compound; symmetry; system; functional; electron affinity χ [eV]
CdZn2Mg3Te6; P31m, no. 157; (10-10) slab, 20.1 Å slab; WC; 3.86